First-principles data

Task: estimate the PBE0-D3(BJ)//ωB97X-D3(BJ) result for gaseous Sn(allyl)⁻ (triplet, rearranged, anion of: (allyl)tin).
Answer: relative electronic energy of the singlet (triplet = 0) 0.28 eV

Q: What does DD-r2SCAN give for a defect pair of hafnium-site indium and an oxygen-site vacancy in monoclinic hafnium(IV) oxide (3-fold Hf-coordinated O site, mean distance 2.08 Å, total magnetic moment 1 μB for q = 0 and 0 μB for q = -1) (remark: one charge is never the lowest (negative U); one vibration describes it poorly; the host also self-traps holes; such values missed their lab check)?
A: The spectral width of the emission at T = 0 K (h⁺ capture, initial q = -1) is 0.47 eV.

Task: estimate the PBEsol ΔSCF on r2SCAN+rVV10 geometries result for an N atom (in C8H23HfN4; bonded to 2 C and Hf, and to W of the surface; one of 3 alike) of reacted Hf(NMe2)4 (split into C8H23HfN4 (on W) and H (on W)) on bare W(110) surface (surface coverage 0.88 nm⁻²) (remark: not checked against measurements; other products may be lower).
Answer: chemical shift of the nitrogen 1s binding energy relative to N with 2 C and one Hf as neighbours in TDMAH vapour, with the surface's pre-adsorption work function added 0.78 eV

Q: What does HSE06 on r2SCAN geometries give for a Zn atom (bonded to 3 O; to 4 O without the defect; 2.54 Å from the defect) at interstitial H (charge -1; as a hydroxyl; nearest metals Zn at 2.5 Å, Zn at 2.6 Å, Ga at 2.7 Å, Zn at 2.8 Å and Ga at 3.2 Å) in amorphous InGaZnO$_{4}$ quenched at 3 K/ps (remark: such values missed their lab check; a learned potential made the glass; metals trap two of the electrons, and in HSE06 such forms are almost never as stable as charge +1; includes a lasting rearrangement of the glass)?
A: The zinc-67 quadrupolar coupling C_Q is 15.4 MHz.

Task: estimate the DFT (r2SCAN) result for interstitial P in zinc-blende CdS in F-43m (remark: the spin is unsure; a lower state may be missing).
Answer: local magnetic moment on the P atom in charge state 0, within its PAW sphere 0.24 μB

Task: estimate the LAK on r2SCAN geometries result for a metal with a share of the trapped electrons at an O vacancy (charge 0) in In$_{2}$O$_{3}$ with an amorphous structure (remark: such values missed their lab check, which had only other elements; a learned potential made the glass; most sites may ionize in a larger cell; some sites aren't minima in HSE06; some sites include a lasting rearrangement of the glass).
Answer: absolute value of C_Q(¹¹⁵In), averaged over 21 In-occupied sites 208 MHz, magnitude of the ¹¹⁵In NQCC C_Q, lowest of 21 In-occupied sites 81 MHz, largest absolute ¹¹⁵In quadrupole coupling constant C_Q among 21 sites where the atom is In 398 MHz, 1σ spread in the magnitude of C_Q(¹¹⁵In) across 21 In sites 72 MHz, average magnitude of C_Q = e²qQ/h for ¹¹⁵In over the 4 sites with In–O coordination number 3 272 MHz and average magnitude of C_Q = e²qQ/h for ¹¹⁵In over the 11 sites with In–O coordination number 4 191 MHz

Q: What does LAK give for half-Heusler MgAuSn (r²SCAN geometry)?
A: The ballistic-limit conductance per cross-sectional area, current crossing the (001) plane is 0.632 ×10¹⁵ S/m², the ballistic-limit conductance per cross-sectional area, current crossing the (110) plane is 0.617 ×10¹⁵ S/m² and the ballistic-limit conductance per cross-sectional area, current crossing the (111) plane is 0.642 ×10¹⁵ S/m².

Task: estimate the harmonic transition-state theory on rev-vdW-DF2 result for the reaction Ni(CO)4* → Ni(CO)3* + CO* on Al/Ni-terminated NiAl(110) precovered with 2.1 C2H5 per nm² (0.94 nm² cell) (remark: this method missed its lab check on clean surfaces' barriers; no saddle was found on the path; may be too fast, as any rise to the separated fragments isn't counted).
Answer: log10 of the probability of reaction per impinging gas molecule at 300 °C, provided the layer does not block it 0.0

Task: estimate the transition-state theory on HSE06-D3(BJ)//r2SCAN+rVV10 result for the reaction [C2H3O2]* + Ru(EtCp)2 → EtCp* + [C2H3O2]Ru(EtCp)* (Ru(EtCp)2 = bis(ethylcyclopentadienyl)ruthenium) at a full inhibitor layer of acetic acid (bound by AcOH + OH* → C2H3O2* + H2O; 5.4 per nm²), less one molecule per cell, on non-crystalline Al$_{2}$O$_{3}$ with 7.2 surface OH groups per square nanometer (1.11 nm² supercell, gas pressure 10 Pa) (remark: not checked against measurements; from a constrained structure, not a true saddle; one patch of a glass that a learned potential made; the final products' energy is unknown; the reference layer relaxed to a lower form; the slab has a lower form; with estimated vibrations).
Answer: log10 of the site-normalized net reaction rate in s⁻¹ at 150 °C, with competing channels neglected -45.8, log10 of the site-normalized net reaction rate in s⁻¹ at 250 °C, with competing channels neglected -37.5 and log10 of the site-normalized net reaction rate in s⁻¹ at 350 °C, with competing channels neglected -31.9

Q: What does DFT (r2SCAN) give for an extra In atom in amorphous Ta4N5 (relaxed from the largest voids, mean over sites) (remark: a learned potential made the glass)?
A: The Q$_{B}$(In), relaxed site is 0.43 e, the volume assigned to indium at rest by Bader partitioning of the charge density is 17.9 Å^3, the magnetic moment of In at rest is 0.0 μB and the shortest interatomic distance from In after relaxation is 2.35 Å.

Task: estimate the hybrid DFT (HSE06) result for Ge on N's site in beta-Si3N4 in P63/m (charge -2, spin 1/2, on the N site with 3 Si at a mean 1.74 Å, about Cs symmetry, nucleus: N with 3 Si at 1.74 to 1.75 Å, 2.67 Å from the atom with the most spin) (remark: this charge is never the stable one).
Answer: local p-channel spin population (PAW-sphere projection) 0.009 electrons

Task: estimate the optB88-vdW//rev-vdW-DF2 result for CH2CH(CH2)O adsorbed on Mo(110) (remark: the same calculation in rev-vdW-DF2 missed its lab check).
Answer: formation energy E$_{f}$ with respect to gaseous CH$_{4}$, H$_{2}$O and H$_{2}$ 1.23 eV

Task: estimate the DFT (r2SCAN) result for a silicon vacancy close to the Si(001)/Si$_{4}$O$_{5}$N$_{2}$ interface (depth 8.9 Å in Si (interface 2), site coordinated by 4 Si) (remark: one site in one model; a nearby site is lower; a lower state of another sort isn't counted; a broken-symmetry spin state; the same calculation in HSE06 missed its lab check).
Answer: disproportionation energy U_eff for 2 D^q → D^(q+1) + D^(q−1), q = +1 0.16 eV and disproportionation energy U_eff for 2 D^q → D^(q+1) + D^(q−1), q = 0 0.58 eV

Q: What does ωB97M(2)//PBE0-D3(BJ) give for the gas-phase reaction [Pb(NEt2)2]2 → 2 Pb(NEt2)2 (remark: not checked against measurements)?
A: The heat of dissociation at 298 K is 148.3 kJ/mol.

Q: What does PBE0-D3(BJ)//ωB97X-D3(BJ) (ωB97X-V for some structures) give for the reactant complex of the gas-phase ligand exchange MoO2(acac)2 + AlH3 → MoH(O)2(acac) + AlH2(acac) (singlet; acac: acetylacetonate) (remark: not checked against measurements)?
A: The enthalpy minus the summed enthalpies of the isolated reactants, all at 298 K is -119.9 kJ/mol.

Task: estimate the B2GP-PLYP-D3(BJ)//ωB97X-D3(BJ) result for the gas-phase dissociative electron attachment e⁻ + PhPO3H2 → Ph + PO(OH)2⁻ (parent molecule: phenylphosphonic acid) (remark: not checked against measurements).
Answer: reaction threshold energy from thermochemistry at 0 K 2.05 eV

Task: estimate the HSE06 on r2SCAN geometries result for a Zn atom (bonded to 4 O; 3.26 Å from the defect) at an O vacancy holding two H (charge +2; as one H on metal and a hydroxyl; the missing O was bonded to 2 Ga and 1 Zn; nearest metals Ga at 1.4 Å, Zn at 1.9 Å, Ga at 2.3 Å, Zn at 3.6 Å and Zn at 3.6 Å) in amorphous gallium zinc oxide with an atomic Ga:Zn ratio of 1:5 (remark: such values missed their lab check; a learned potential made the glass; includes a lasting rearrangement of the glass).
Answer: zinc-67 quadrupolar coupling C_Q 23.9 MHz

Q: What does harmonic transition-state theory on rev-vdW-DF2 give for the surface reaction COH(ads) → OH(ads) + C(ads) on aluminum-terminated γ-TiAl(110) (remark: this method missed its lab check on barriers)?
A: The lg(k$_{fwd}$/s⁻¹) at 200 °C is 12.2, the lg(k$_{fwd}$/s⁻¹) at 300 °C is 12.3, the lg(k$_{fwd}$/s⁻¹) at 400 °C is 12.4 and the base-10 logarithm of the per-site reverse rate constant in s⁻¹ at 300 °C and unit coverages is -1.2.

Task: estimate the hybrid DFT (HSE06) result for a silicon vacancy close to the Si(001)/HfO$_{2}$ interface (0.3 Å into the Si from interface 1, the upper (001) face of Si against HfO2, at a site bonded to 2 O + 2 Si) (remark: one site in one model).
Answer: M$_{tot}$ (spin) for charge state -2 0.00 μB and smallest O-Si spacing across the vacancy for defect charge -2 1.68 Å

Task: estimate the harmonic free energies on r2SCAN+rVV10//rev-vdW-DF2 result for Cl adlayer on the Si-terminated Mo$_{5}$Si$_{3}$(110) surface (supercell area of 1.01 nm²) (remark: not checked against measurements; rough, and ignores reactions).
Answer: thermodynamic equilibrium coverage (T = 200 °C, p = 10 Pa Cl$_{2}$) 9.0 per nm², thermodynamic equilibrium coverage (T = 300 °C, p = 10 Pa Cl$_{2}$) 9.0 per nm² and thermodynamic equilibrium coverage (T = 400 °C, p = 10 Pa Cl$_{2}$) 9.0 per nm²

Task: estimate the RPBE + a wind-force scattering model result for the vacancy-mediated Si self-diffusion jump in hexagonal NbSi$_{2}$ (niobium disilicide) in P6$_{2}$22 (jump vector (0.32, 0.16, 0.33) in fractional coordinates, jump length 2.56 Å) (remark: the same calculation in r2SCAN missed its lab check; its sign is often wrong in transition metals).
Answer: electromigration wind-force coefficient K, Z*$_{wind}$ × ρ, with j parallel to the jump vector (negative = force in the direction of electron flow) -88 μΩ-cm

Q: What does PBEsol ΔSCF on r2SCAN+rVV10 geometries give for a surface F atom (bonded to 2 Zr; level with the surface's top heavy atom; one of 4 alike) of fluorinated m-ZrO$_{2}$(001) with 7.5 bridging F/nm² (remark: its lab check passed, but had no case like this)?
A: The F 1s ionization potential (IP, relative to vacuum, aligned to one experimental line) is 690.57 eV.

Q: What does rev-vdW-DF2 give for an adlayer of CH3O on Si-terminated ZrSi2(021) (axes c < a < b) (0.92 nm² cell) (remark: not checked against measurements; the surface itself rearranges; lies above a mixture of thinner and denser layers in rev-vdW-DF2)?
A: The adlayer formation energy per adsorbate at 4.4 nm⁻², from CH$_{4}$(g), H$_{2}$O(g) and H$_{2}$(g) is -0.21 eV.

Q: What does a collision-limit estimate on ωB97M-V//PBE0-D3(BJ) give for the gas-phase reaction ZnCl2(py) → ZnCl2 + pyridine (py: pyridine) (remark: not checked against measurements)?
A: The upper-limit estimate of log10(k$_{∞}$ / s⁻¹) at T = 200 °C is 5.8, the upper-limit estimate of log10(k$_{∞}$ / s⁻¹) at T = 300 °C is 7.8 and the upper-limit estimate of log10(k$_{∞}$ / s⁻¹) at T = 400 °C is 9.3.

Task: estimate the DFT (r2SCAN) result for cubic GaAs (gallium monoarsenide) in F$\bar{4}$3m ((100) equi-biaxial tensile straining with free Poisson relaxation perpendicular to the plane).
Answer: out-of-plane strain at 22% biaxial strain -27.1 %, out-of-plane strain at 22.5% biaxial strain -28.4 % and out-of-plane strain at 23% biaxial strain -32.7 %

Q: What does HSE06-D3(BJ) on r2SCAN+rVV10 geometries give for one H2O molecule on free-standing monolayer h-BN with a triangular nine-atom hole (six B and three N) whose 9 rim atoms each carry one H (remark: r2SCAN+rVV10 missed its lab check on the few such cases measured; the top lies outside the opening, and another way may avoid it; partly strain, at r2SCAN+rVV10's lattice constant)?
A: The barrier to pass through the sheet from its deepest physisorption well is 0.19 eV and the height of the highest peak of the crossing energy profile above the well within the opening is 0.189 eV.

Q: What does r2SCAN ΔSCF on r2SCAN+rVV10 geometries give for a surface Ni atom (bonded to 5 Si, and to Mg of the adsorbate; 0.1 Å below the adsorbate-free surface's top heavy atom) beside intact adsorbed MgCp2 on bare NiSi(010), in the setting Pnma, whose b is the shortest axis (coverage 0.89 per nm²) (remark: its lab check passed, but had no case like this; the thin slab distorts; the surface is metastable, as it has a lower form; partly dissociated, with a bond stretched by over 18%; its calibration, in a metal, may not carry over; at best metastable, as a reacted form is lower)?
A: The binding energy E$_{b}$ of the nickel 2p3/2 level with respect to the Fermi energy after calibration to one experimental line is 853.17 eV.

Task: estimate the DFT (r2SCAN) result for Ni substituting for Al at the Σ5 (310)[001] symmetric tilt grain boundary in CsCl-type RuAl (1.18 solute atoms per nm²) (remark: the functionals differ on the solute's moment).
Answer: nickel solute magnetic moment 0.39 μB

Task: estimate the scalar-relativistic r2SCAN result for an isolated pair of neutral Al and S atoms (lowest electronic state found).
Answer: ε$_{HOMO}$(R = 0.125 Å) -4.28 eV, ε$_{HOMO}$(R = 0.15 Å) -4.73 eV, ε$_{HOMO}$(R = 0.2 Å) -5.49 eV, ε$_{HOMO}$(R = 0.25 Å) -6.09 eV, ε$_{HOMO}$(R = 0.3 Å) -5.06 eV and ε$_{HOMO}$(R = 0.35 Å) -6.13 eV

Q: What does r2SCAN+rVV10 give for HfCl4 adsorbed on a full inhibitor layer of butylphosphonic acid (bound by BuPO3H2 + OH* → PC4H10O3* + H2O; 4.7 per nm²) on amorphous Ta2O5 with 4.7 OH per nm² (1.27 nm² cell) (remark: one patch of a glass that a learned potential made; the slab has a lower form)?
A: The d$_{min}$(Hf_molecule–H_inhibitor) is 3.04 Å, the Δz of the precursor's Hf from the undisturbed layer's top heavy atom, positive above it is 0.9 Å and the total Bader charge of the adsorbed molecule is 0.01 e.

Task: estimate the DFT (r2SCAN) result for a free-standing 1.09 nm diameter [2-1-10] nanowire of WC in P-6m2 (26 atoms per repeat, as W13C13) (remark: not checked against measurements; magnetic here, unlike the bulk, perhaps spuriously).
Answer: formation energy per atom relative to the parent bulk crystal at 0 K 0.990 eV per atom and energy relative to bulk, normalised to the nominal surface area (T = 0 K) 4.13 J/m^2

Task: estimate the DFT (r2SCAN) result for an O atom (bonded to 3 In and 1 Ga at 1.85 to 2.34 Å) in a-In–Ga–Zn–O with cation ratio In:Ga:Zn = 4:1:1 (melt-quench model no. 1, without defects) (remark: such values missed their lab check; a learned potential made the glass).
Answer: electric quadrupole coupling constant C_Q of the O-17 nucleus -2.51 MHz and electric field gradient asymmetry parameter 0.76